Simulation summary

MnZnTe2 (P-4m2) by r2SCAN+rVV10 -> net magnetization 0.00 μB per atom
intermetallic HfRuCoZn (F-43m), using the HfRuCoAl cell parameters by GGA-PBEsol -> net magnetization 0.00 μB per atom
NbVF6 (I4/mmm), +1% uniaxial strain along [110] by HSE -> net magnetization 0.00 μB per atom
EuAgSeF (P4/nmm) by PBEsol+SOC -> net magnetization 1.73 μB per atom
cesium erbium telluride (CsErTe2) (R-3m) by r²SCAN (remark: not the ground state; doubtful: the cell isn't fully relaxed) -> net magnetization 0.75 μB per atom
chromium carbide (CrC2) (P6/mmm), using the CrB2 cell parameters by DFT-LDA -> net magnetization 0.51 μB per atom
iron aluminum silicide (Fe5Al4Si) (P4/mmm) by optB86b-vdW -> net magnetization 0.24 μB per atom
magnesium copper vanadium telluride (MgCu2VTe4) (I-42m), using the MgCu2SnTe4 cell parameters by GGA-PBEsol -> net magnetization 0.12 μB per atom